With r²SCAN, we obtain for α-gallium oxide hydroxide (space group Pnma) a static dielectric constant of 10.0.
Calculations on rhombohedral CaGe(SO<sub>4</sub>)<sub>3</sub> (space group R3c) with r²SCAN yield a static dielectric constant of 6.3.